First-principles data

Task: estimate the r2SCAN result for Zr3Au4Ga2 (space group C2/m).
Answer: d(log moment)/d(log volume) 6.50 and hydrostatic bulk modulus 135 GPa

Task: estimate the r2SCAN+rVV10 result for Te4V3 (space group #176).
Answer: d(log moment)/d(log volume) 0.46 and hydrostatic bulk modulus 38.0 GPa